Calculated properties

* the transition state for diffusion of S into the stepped Ir(211) surface, 1.4 S atoms/nm², between its most stable site up to 2.15 Å deep and that 2.15 to 4.3 Å deep: rev-vdW-DF2 (remark: the saddle leads to a state with a displaced host atom) signed vertical distance of S above the clean slab's top atoms -3.52 Å, shortest S–Ir distance 2.16 Å, atoms-in-molecules (AIM) charge of sulfur -0.15 e
* activated complex for sulfur diffusion into the silicon-terminated (021) face of ZrSi2, axes c < a < b, 1.6 S atoms/nm², between its most stable site up to 2.58 Å deep and that 2.58 to 5.16 Å deep: rev-vdW-DF2 (remark: the saddle leads to a state with a displaced host atom) signed vertical distance of S above the clean slab's top atoms -5.57 Å, shortest S–Si distance 2.18 Å, shortest S–Zr distance 2.47 Å, atoms-in-molecules (AIM) charge of sulfur -1.50 e
* atomic S on the Co/Si-terminated CoSi2(110) surface, 1.2 S atoms/nm², most stable site: rev-vdW-DF2 signed vertical distance of S above the clean slab's top atoms 1.48 Å, shortest S–Co distance 2.22 Å, shortest S–Si distance 2.34 Å, atoms-in-molecules (AIM) charge of sulfur -0.86 e
* S at a subsurface interstitial site of Rh(110), 1.6 sulfur atoms per nm², in the most stable of the sites lying 2.15 to 4.3 Å under the surface: rev-vdW-DF2 (remark: metastable, as a structure with a displaced host atom lies lower) signed vertical distance of S above the clean slab's top atoms -3.79 Å, shortest S–Rh distance 2.13 Å, atoms-in-molecules (AIM) charge of sulfur -0.12 e